Calculated properties

GFN1-xTB (tight binding) predicts that Pb3CdTe4 in R-3m has an elastic stiffness c44 of 45.88 GPa, a polycrystalline Poisson's ratio ν (Hill average) of 0.340, a polycrystalline longitudinal sound velocity of 3.622 km s⁻¹, a transverse acoustic velocity v$_T$ in polycrystalline form of 1.785 km s⁻¹ and a Debye temperature derived from elastic moduli of 192.5 K.

PET-OMat-S (machine-learned potential) predicts that NbCo4Ga3 in I4/mmm has a heat of formation of -0.3 eV atom⁻¹.

PBEsol predicts that bcc Fe in Im-3m (-1.6% uniaxial strain along [111]) has a magnetic moment per atom of 2.1 μB/atom. In the lab, unstrained Fe (bcc, Im-3m) shows a saturation moment per atom of 2.2 μB.

HSE06+D3(BJ) gives C$_{28}$H$_{15}$N$_5$ in P$\bar{1}$ (P = 2 GPa) (remark: doubtful: the cell isn't fully relaxed) a calculated E$_g$ of 0.4 eV.

PBEsol predicts that NbPd2 in Immm (+2% uniaxial strain along [100]) has a cell volume per atom of 15 Å³ per atom.

PBEsol gives FeCoPd6 in P4/mmm (-0.75% biaxial strain in the (001) plane) a lattice strain perpendicular to the (001) planes of 0.983 %.

HSE06 predicts that Zr4Pt4SiGe3 in Pm has a near-Fermi-level density of states (DOS, window half-width ≈ 0.4 eV) of 0.140 states/eV per atom.

PBEsol predicts that BaPdRhGe$_2$ in C2 has a near-Fermi-level density of states (DOS, window half-width ≈ 0.4 eV) of 0.609 states/eV per atom and a relative energy E$_{rel}$ (reference: I$\bar{4}$m2 ordering) of -11.45 meV per atom.

r2SCAN+D3(BJ) gives CH3F in P21/c a cell volume per atom of 9 Å³ per atom.

MACE-MPA-0 (machine-learned potential) predicts that NbIrSi in P$\bar{6}$2m has an elastic stiffness c44 of 131.2 GPa, a polycrystalline Poisson's ratio ν (Hill average) of 0.319, a polycrystalline longitudinal sound velocity of 5.830 km s⁻¹, a transverse acoustic velocity v$_T$ in polycrystalline form of 3.004 km s⁻¹ and a Debye temperature derived from elastic moduli of 408.6 K.

PET-OMat-S (machine-learned potential) predicts that PtCo$_4$Ni$_3$ in Pmm2 (-2% (010) biaxial strain) has a cell volume per atom of 11 Å³ per atom.

HISS+SOC gives NaNbSe$_2$ in P$\bar{6}$m2 (remark: without LO-TO splitting) a top zone-centre optical mode of 330 1/cm.